Formula, Symmetry, Theory, Volume [Å³/atom]
ZnCa2O3, Immm, MACE-MPA-0 (machine-learned potential), 12.8
Al2In4Y3, C2/m, DFT-PBEsol, 23.0